Simulation summary

Compound & Case & Method & Remark & Result \\
\hline
adsorbate-free RuO$_{2}$(110) & ordered monolayer of the amine C4H11N (R-NH2 → RNH2*, R = butyl), Γ = 5.1 molecules nm⁻², 2/cell & r2SCAN+rVV10 on rev-vdW-DF2 geometries & not checked against measurements; r2SCAN+rVV10's magnetism here may be an artefact; without spin, though the layer may be magnetic & average reaction energy per adsorbate (uncoated surface and gas as reference, negative = favourable) -1.81 eV \\
adsorbate-free TiN(100) & ordered monolayer of the thiol C11H22S (R-SH → RS* + ½ H2, R = undec-10-enyl), Γ = 3.74 molecules nm⁻², 1/cell & r2SCAN+rVV10 on rev-vdW-DF2 geometries & not checked against measurements & average reaction energy per adsorbate (uncoated surface and gas as reference, negative = favourable) -2.17 eV; substrate work function before coating 2.80 eV \\